DFT results

PdTeSe [P3m1]; rVV10; density of states N(E) averaged over approximately E_F ± 0.4 eV: 0.407 states/eV per atom
InAl₃N₄ (indium aluminum nitride) [P3m1], point defect Ge_{Al} (site 1 of 3), site fraction 1/12; r2SCAN meta-GGA; calculated width of the largest electronic gap close to E_F: 1.475 eV; calculated E_gap (HOMO-LUMO): 0.000 eV
In₃Al₃P₃SbAs₂ [Pm]; DFT (PBE); V/N: 25.7 Å^3/atom
B2 cobalt monosilicide; DFT (PBE); density of states N(E) averaged over approximately E_F ± 0.4 eV: 0.651 states/eV per atom; spin polarisation of the electronic states near the Fermi level: -37.63 %; largest atomic spin magnetic moment: 0.557 Bohr magnetons